We ran r²SCAN on Ti3TaAl2C2 [#156] (under biaxial strain of +1.5% in the (10-10) plane) and found that its lattice constant c is 14.01 Å, its volumetric mass density is 5.853 g/cm^3, its average nearest-neighbor distance is 2.314 Å, its minimum first-shell distance around Ti is 2.099 Å, its d_max from Ti to its first coordination shell is 2.130 Å and its out-of-plane strain ε⊥ for the (10-10) orientation is -0.637 %.
We ran r²SCAN on Ga3Al3As2Sb4 [#156] (under biaxial strain of -2.4% in the (10-10) plane) and found that its lattice constant c is 20.48 Å, its volumetric mass density is 4.874 g/cm^3, its average nearest-neighbor distance is 2.533 Å, its minimum first-shell distance around As is 2.431 Å, its d_max from As to its first coordination shell is 2.566 Å and its out-of-plane strain ε⊥ for the (10-10) orientation is 1.581 %.